DFT results

Q: What does rev-vdW-DF2 give for the BH2/Rh(211) adsorption system?
A: The nearest-neighbour B_ads–Rh_surf distance is 2.09 Å, the nearest-neighbour H_ads–Rh_surf distance is 1.87 Å and the longest B–H bond in the adsorbed species is 1.37 Å.